Computed values

r²SCAN with HSE06 band edges gives V_B in PdB2O4 (I-42d, tetragonal) (8d: 1.0, 0.25, 0.12) (remark: further charges may be stable) a number of unpaired electrons in the 0 charge state of 3, a number of unpaired electrons in the -1 charge state of 2 and a number of unpaired electrons in the -2 charge state of 1.

r²SCAN with HSE06 band edges gives F_O in Ba2LaTaO6 (C2/m, monoclinic) (4i position, fractional coordinates 0.27, 0, 0.2) (remark: further charges may be stable) a number of unpaired electrons in the +1 charge state of 0.00 and a number of unpaired electrons in the 0 charge state of 1.

r²SCAN+rVV10 with HSE06 band edges predicts that In_Cd in AgCd2AlTe4 (I-42m, tetragonal) has a number of unpaired electrons in the +1 charge state of 0.00, a number of unpaired electrons in the 0 charge state of 1 and a number of unpaired electrons in the -1 charge state of 0.00.

r²SCAN with HSE06 band edges predicts that Ni on Zn's site in Zn3BeSe4 (P-43m) has a number of unpaired electrons in the +1 charge state of 3, a number of unpaired electrons in the 0 charge state of 2 and a number of unpaired electrons in the -1 charge state of 1.